DFT results

formula; case; method; remark; result
F occupying the oxygen site in amorphous 1:1:2 In-Ga-Zn oxide; O site with bonds to Ga (1.84, 1.88 Å) and Zn (1.97 Å) before defect formation, εF at the CBM, μ = ½E(F2) and ½E(O2); HISS; "a learned potential made the glass; not checked against measurements; one site in one model"; formation energy in charge state -1 0.99 eV
one added water molecule (whole or as two hydroxyls) in amorphous InGaZnO4 (cooled at 270 K/ps); mean over sites beside voids, Fermi level at the conduction band minimum, against water vapour; HISS; "a learned potential made the glass; not checked against measurements, and a related check on crystals missed; without dispersion"; "formation energy (charge 0, as two hydroxyls) -1.57 eV; formation energy (charge 0, as a whole molecule) -0.77 eV"
CC(O)CO adsorbed on Mo(111); -; r2SCAN+rVV10//rev-vdW-DF2; the same calculation in rev-vdW-DF2 missed its lab check; ΔEf (vs. CH4(g), H2O(g), H2(g)) 3.01 eV
NH2 adsorbed on Ru(0001) precovered with 1.3 (Cp) per nm²; 1.59 nm² cell; rev-vdW-DF2; this method missed its lab check on clean surfaces; formation energy w.r.t. NH3(g) + H2(g) -0.70 eV